Computed values

Compound	Symmetry	System	Method	Remark	Specific surface energy [J m-2]
(1 0 0) orthorhombic trinickel boride surface	No. 63	d_slab = 4.1 Å	SevenNet-l3i5 (machine-learned potential)	-	2.61
(10-10) hexagonal intermetallic MgSn5 surface	No. 189	d_slab = 19.7 Å	BEEF-vdW	doubtful: it includes the strain energy of another functional's geometry	0.38